compound; space group; theory; result
Fe5Pt; Cmmm, #65; DFT-r2SCAN; "elongation of the equilibrium crystal habit 1.01; Wulff shape flatness 1.01; area-averaged γ of the equilibrium crystal shape (ECS) 2.414 J/m^2; energy of formation for a particle 5 nanometres in size 0.073 eV/atom; degree of sphericity of the equilibrium crystal habit 0.97"
Zr3SiO8; I-42m, #121; DFT-HSE06; theoretical minimum direct band gap 5.86 eV